First-principles data

With r2SCAN with HSE06's shift, we obtain for Ta20.9Y6.6Al4.1O68.4 glass (remark: a learned potential made the glass) a theoretical E_Tauc of 4.821 eV and a refractive index (633 nm) of 2.039.
Calculations on Al22.9Mg15.7Si3.8O57.6 glass with r2SCAN with HSE06's shift (remark: a learned potential made the glass) yield a theoretical E_Tauc of 5.175 eV and a refractive index (633 nm) of 1.653.
With r2SCAN with HSE06's shift, we obtain for Hf20.1Ta9.1Bi3.2O67.6 glass (remark: a learned potential made the glass) a theoretical E_Tauc of 4.629 eV and a refractive index (633 nm) of 2.122.
With r2SCAN with HSE06's shift, we obtain for Si28.5Ba11.4Al3.9O19.6N36.5 glass (remark: a learned potential made the glass) a theoretical E_Tauc of 4.130 eV and a refractive index (633 nm) of 1.893.
Calculations on Hf30.7Zr2.7O66.7 glass with r2SCAN with HSE06's shift (remark: a learned potential made the glass) yield a theoretical E_Tauc of 5.377 eV and a refractive index (633 nm) of 2.109.
Calculations on germanium-tellurium-selenium glass (36 at.% Ge, 39 at.% Te and 25 at.% Se) with r2SCAN with HSE06's shift (remark: a learned potential made the glass; this method failed a lab check: Tauc gap, between like materials) yield a theoretical E_Tauc of 0.707 eV.
Calculations on amorphous Si77Al15Na8 oxide with r2SCAN with HSE06's shift (remark: a learned potential made the glass) yield a theoretical E_Tauc of 7.075 eV and a refractive index (633 nm) of 1.475.
With r2SCAN with HSE06's shift, we obtain for indium-gallium-germanium-tellurium glass (17 at.% In, 14 at.% Ga, 17 at.% Ge and 52 at.% Te) (remark: a learned potential made the glass; this method failed a lab check: Tauc gap, between like materials) a theoretical E_Tauc of 0.460 eV.
With r2SCAN with HSE06's shift, we obtain for Hf20Al18.5O49.2N12.3 glass (remark: a learned potential made the glass) a theoretical E_Tauc of 4.245 eV and a refractive index (633 nm) of 2.040.
With r2SCAN with HSE06's shift, we obtain for germanium-arsenic-tellurium glass (38 at.% Ge, 23 at.% As and 39 at.% Te) (remark: a learned potential made the glass; this method failed a lab check: Tauc gap, between like materials) a theoretical E_Tauc of 0.457 eV.
With r2SCAN with HSE06's shift, we obtain for arsenic-tellurium-selenium glass (22 at.% As, 66 at.% Te and 12 at.% Se) (remark: a learned potential made the glass; this method failed a lab check: Tauc gap, between like materials) a theoretical E_Tauc of 0.544 eV.
Calculations on Hf16.2Y11.4Al9.2O63.2 glass with r2SCAN with HSE06's shift (remark: a learned potential made the glass) yield a theoretical E_Tauc of 5.634 eV and a refractive index (633 nm) of 1.966.
With r2SCAN with HSE06's shift, we obtain for Ta26.1Ti2.9O71 glass (remark: a learned potential made the glass) a theoretical E_Tauc of 4.556 eV and a refractive index (633 nm) of 2.130.
With r2SCAN with HSE06's shift, we obtain for germanium-sulfur glass (22 at.% Ge and 78 at.% S) (remark: a learned potential made the glass; this method failed a lab check: Tauc gap, between like materials) a theoretical E_Tauc of 2.547 eV.
Calculations on Ge27.6Al4.1Ti2.4O66 glass with r2SCAN with HSE06's shift (remark: a learned potential made the glass) yield a theoretical E_Tauc of 5.013 eV and a refractive index (633 nm) of 1.651.
With r2SCAN with HSE06's shift, we obtain for amorphous Hf37Al28Y26La9 oxide (remark: a learned potential made the glass) a theoretical E_Tauc of 5.633 eV and a refractive index (633 nm) of 1.958.
Calculations on Al26.5Sr16.9O56.6 glass with r2SCAN with HSE06's shift (remark: a learned potential made the glass) yield a theoretical E_Tauc of 5.241 eV and a refractive index (633 nm) of 1.684.
Calculations on amorphous Al73B15Ca12 oxide with r2SCAN with HSE06's shift (remark: a learned potential made the glass) yield a theoretical E_Tauc of 5.899 eV and a refractive index (633 nm) of 1.662.
Calculations on Si21.7Ca8.6B4.5Al2.6O62.6 glass with r2SCAN with HSE06's shift (remark: a learned potential made the glass) yield a theoretical E_Tauc of 6.829 eV and a refractive index (633 nm) of 1.547.
With r2SCAN with HSE06's shift, we obtain for Si25.4Ba9.2Al2.2O63.2 glass (remark: a learned potential made the glass) a theoretical E_Tauc of 6.260 eV and a refractive index (633 nm) of 1.569.
With r2SCAN with HSE06's shift, we obtain for amorphous Al58Hf37Ti5 oxide (remark: a learned potential made the glass) a theoretical E_Tauc of 4.389 eV and a refractive index (633 nm) of 1.886.
With r2SCAN with HSE06's shift, we obtain for germanium-tellurium-selenium glass (47 at.% Ge, 13 at.% Te and 40 at.% Se) (remark: a learned potential made the glass; this method failed a lab check: Tauc gap, between like materials) a theoretical E_Tauc of 0.788 eV.
With r2SCAN with HSE06's shift, we obtain for amorphous Al48Hf26Ba16Si10 oxide (remark: a learned potential made the glass) a theoretical E_Tauc of 5.818 eV and a refractive index (633 nm) of 1.795.
Calculations on La14.5Nb13.4Ba8.3O63.7 glass with r2SCAN with HSE06's shift (remark: a learned potential made the glass) yield a theoretical E_Tauc of 4.858 eV and a refractive index (633 nm) of 1.980.
With r2SCAN with HSE06's shift, we obtain for germanium-antimony-tellurium glass (37 at.% Ge, 22 at.% Sb and 41 at.% Te) (remark: a learned potential made the glass; this method failed a lab check: Tauc gap, between like materials) a theoretical E_Tauc of 0.321 eV.
With r2SCAN with HSE06's shift, we obtain for Ta20.1Ti7.6La2.7O69.6 glass (remark: a learned potential made the glass) a theoretical E_Tauc of 4.388 eV and a refractive index (633 nm) of 2.151.
With r2SCAN with HSE06's shift, we obtain for Zr26Si7.3O66.7 glass (remark: a learned potential made the glass) a theoretical E_Tauc of 5.300 eV and a refractive index (633 nm) of 2.054.
With r2SCAN with HSE06's shift, we obtain for Ta16.1La10.8Nb4.7O68.4 glass (remark: a learned potential made the glass) a theoretical E_Tauc of 4.589 eV and a refractive index (633 nm) of 2.101.
Calculations on antimony-tellurium-selenium glass (58 at.% Sb, 13 at.% Te and 29 at.% Se) with r2SCAN with HSE06's shift (remark: a learned potential made the glass; this method failed a lab check: Tauc gap, between like materials) yield a theoretical E_Tauc of 0.556 eV.
With r2SCAN with HSE06's shift, we obtain for Zr35Al3O36.5N25.4 glass (remark: a learned potential made the glass) a theoretical E_Tauc of 3.143 eV and a refractive index (633 nm) of 2.510.
With r2SCAN with HSE06's shift, we obtain for Si23.3B18.3O26.8N31.5 glass (remark: a learned potential made the glass) a theoretical E_Tauc of 4.993 eV and a refractive index (633 nm) of 1.784.
Calculations on Al29.4Ti5.4Hf3.4O61.8 glass with r2SCAN with HSE06's shift (remark: a learned potential made the glass) yield a theoretical E_Tauc of 4.415 eV and a refractive index (633 nm) of 1.846.